Calculated properties

CuPt-ordered GaAs₀.₅P₀.₅ (R3m, no. 160) by PBEsol, with HSE06's band energies -> thermopower magnitude at an electron density of 10¹⁸ cm⁻³ from the same model 230 μV K⁻¹, HSE06 electron DOS effective mass 0.17 m₀